Simulation summary

amorphous InGaZnO4 of low density (5.24 g/cm³), O atom (bonded to 2 In and 1 Ga; to 2 In, 1 Ga and 1 Zn without the defect; 3.10 Å from the defect) at an O vacancy (charge +2; the missing O was bonded to 2 Ga and 1 Zn; nearest metals Zn at 1.7 Å, Ga at 2.6 Å, Ga at 2.8 Å, Ga at 3.6 Å and Ga at 3.7 Å) | LAK on r2SCAN geometries (remark: such values missed their lab check; a learned potential made the glass; includes a lasting rearrangement of the glass) | ¹⁷O quadrupole coupling C_Q (eQV_zz/h): 4.92 MHz